According to HISS, nitrogen substituting for oxygen in orthorhombic hafnium oxide HfO2 [Pca21] (O sublattice position coordinated by 4 Hf atoms, mean separation 2.18 Å, total spin magnetization 0 μB (charge state +5), 1 μB (charge state +4), metastable state of the +5 defect) (remark: it has rearranged away from the named sites; one charge is never the lowest (negative U); an unsure charge correction; a lower structure may be missing; such values missed their lab check) has a relaxation energy (charge +5, from the geometry of charge +4) of 1.44 eV, a Huang Rhys factor (charge +5, from the geometry of charge +4) of 41, an effective phonon energy (charge +5, along the +5/+4 configuration coordinate) of 30 meV, a relaxation energy (charge +4, from the geometry of charge +5) of 1.59 eV, a Huang Rhys factor (charge +4, from the geometry of charge +5) of 44 and an effective phonon energy (charge +4, along the +5/+4 configuration coordinate) of 32 meV. According to harmonic transition-state theory on RPBE//rev-vdW-DF2, the reaction Ru(CH3)Cp(CO)2* → Ru(CH3)(CO)2* + (Cp)* on Ru(0001) precovered with 7.5 CO per nm² (1.59 nm² cell) (remark: the barrier may be too high, as the path starts above the reactants' lowest state; the path may rise further; only an estimate, as no saddle converged; may be too fast, as any rise to the separated fragments isn't counted) has a log10 of the reaction probability per collision from the gas (300 °C, if the layer doesn't block it) of -35.2. According to r2SCAN+rVV10, the reaction N-H* + AlMe2Cl → N-AlMe2* + HCl (first ligand exchange) on β-Si3N4(0001) surface with 6.0 NH2/nm² and 6.0 NH/nm² (calculated in a cell of 1.50 square nanometers) (remark: the saddle may be that of another motion) has a zero-point correction to the activation barrier (from the adsorbed state) of -0.12 eV and a zero-point correction to the transition-state energy (relative to the separated reactants) of -0.07 eV. At the r²SCAN level, a near-interface Ge dangling bond with two Si and one Ge back-bonds at SiO2 on strain-relaxed Si0.25Ge0.75(001) (1.4 Å into the Si0.25Ge0.75 from interface 1, total charge 0, reaction: Ge• + NH3 → Ge-NH2 + H) (remark: one path at one site in one model; the released atom ends up bonded, not free; an end point may not be fully relaxed; the products have a lower arrangement; not checked against measurements) shows a reverse barrier of 0.71 eV. At the rev-vdW-DF2//r2SCAN+rVV10 level, HCOOH at the mono-Cl-terminated Si(111) surface, one Cl per topmost Si (adsorbed as the whole molecule, 0.87 per square nanometre) (remark: not checked against measurements) shows an adsorption energy (negative if bound) of -0.18 eV. At the CCSD(T)//ωB97X-D3(BJ) level, the gas-phase dissociative ionization e⁻ + TaEtCl3 → TaEtCl2⁺ (rearranged) + Cl + 2 e⁻ (remark: not checked against measurements) shows a thermochemical threshold energy at 0 K of 11.30 eV. According to DD-r2SCAN, Ni on Y's site in cubic Y2O3 [Ia-3] (on the Y site with 6 O neighbours at a mean 2.28 Å, net spin 2 μB at charge -1 and 1 μB at charge -2, in a metastable form at charge -2) (remark: a real capture probably passes through an excited state; one vibration describes it poorly; from an extrapolated curve; such barriers missed their lab check, and real ones can be far lower) has a Marcus capture barrier (electron capture at charge -1) of 0.17 eV. At the ωB97X-D3(BJ) level, the transition state for conversion of RuOF4 and CH3OH into RuO(CH3O)F3 and HF by homogeneous vapor-phase protonolysis (singlet pathway) shows a magnitude of the imaginary frequency of 778 cm-1 and a total Hirshfeld charge on the first reactant's atoms of -0.12 e. According to RPBE on r2SCAN geometries, zinc substituting for rhodium in orthorhombic rhodium silicide RhSi [Pnma] (remark: not checked against measurements) has a solution energy (against bulk Zn and bulk Rh) of 1.98 eV. According to harmonic transition-state theory on RPBE//rev-vdW-DF2, the splitting of adsorbed WOF4 into adsorbed WOF3 and one F adatom on the Si-terminated (112) face of tetragonal WSi2 precovered with fluorine at an areal density of 14.5 atoms/nm² (1.24 nm² of surface per periodic cell) (remark: the layer has a lower arrangement that the search missed; the surface itself rearranges; the layer rearranges into a higher form than its reference, and a lower one may exist; may include a further rebuilding of the surface; may be too fast, as any rise to the separated fragments isn't counted) has a log10 of the reaction probability per collision from the gas (300 °C, if the layer doesn't block it) of -30.2. At the PBE0-D3(BJ) on r2SCAN+rVV10 geometries level, one Kr atom in amorphous Al2SiO5 (at one cell's bottleneck, in a ring of 3 Al, 4 Si and 7 O atoms, centred 0.95 Å from the nearest atom of the undisturbed glass, closest contact Kr to Al 2.56 Å) (remark: not checked against measurements; a learned potential made the glass; bonds of the glass change) shows a barrier to permeation (highest point of the easiest path through the glass, relative to the free gas) of 3.12 eV and a barrier to diffusion (highest point of the easiest path through the glass, relative to the lowest site) of 3.31 eV. At the LAK on r2SCAN geometries level, an O atom (bonded to 3 Ga at 1.83 to 1.95 Å) (the highest in coupling of 3 such) in amorphous In-Ga-O with In:Ga = 1:5 (no defects, quench #7) (remark: such values missed their lab check; a learned potential made the glass; the sign means little, as η is near 1) shows a quadrupole coupling C_Q of ¹⁷O of 5.32 MHz. At the optB88-vdW//rev-vdW-DF2 level, the surface reaction [CH3][N]1[Si]2[N]([CH3])[C]12[CH3]* → cyclo[C(CH3)N(CH3)SiN(CH3)]* on the (111) facet of Ni (remark: not checked against measurements) shows a reaction energy (each species adsorbed separately) of 0.45 eV. According to PBEsol on r2SCAN geometries, N on O's site (2.1 Å into the amorphous Al2O3 from the electrode's outer plane; nearest its centre are N at 0.0 Å, Al at 1.8 Å and Al at 1.9 Å) in a stack of non-crystalline Al2O3 confined between the (001) faces of two TiN electrodes (remark: atoms' shifts narrowly missed their lab check; one small model of the interface; the stack has a lower, rebuilt form) has an initial-state N 1s binding-energy shift caused by the defect (mean over 2 atoms 2.8 Å from the defect's centre) of -0.07 eV, an initial-state O 1s binding-energy shift caused by the defect (one atom 3.0 Å from the defect's centre, the lower in value of 2 sorts there) of -0.23 eV, an initial-state O 1s binding-energy shift caused by the defect (one atom 3.0 Å from the defect's centre, the higher in value of 2 sorts there) of -0.15 eV, an initial-state O 1s binding-energy shift caused by the defect (one atom 3.1 Å from the defect's centre) of -0.08 eV, an initial-state N 1s binding-energy shift caused by the defect (mean over 2 atoms 3.1 Å from the defect's centre) of -0.04 eV and an initial-state Al 2p binding-energy shift caused by the defect (one atom 3.3 Å from the defect's centre) of -0.23 eV. According to r²SCAN, Ge solute atom at the Σ3 (112) symmetric tilt grain boundary about [1-10] in fcc Rh (one impurity atom per 0.71 nm²) (remark: this method missed its lab check) has a segregation energy from a substitutional site in bulk Rh (negative if bound) (most stable site) of -0.34 eV. At the r2SCAN+rVV10//rev-vdW-DF2 level, the reaction AlH(CH3)2Cl* + RuCl(CO)3* → Al(CH3)2Cl* + RuHCl(CO)3* on Al/Ru-terminated RuAl(110) (remark: the same calculation in rev-vdW-DF2 missed its lab check; the path's real top is probably higher; only an estimate, as no saddle converged; the slab's lower magnetic state isn't used) shows an activation barrier from the separately adsorbed reactants of 2.18 eV.